Simulation summary

optB88-vdW predicts that LaAu2ZnAl (F222) (remark: doubtful: it relaxed to a cell whose proportions differ from the given one's by over 8%) has a theoretical bandgap of 0.00 eV.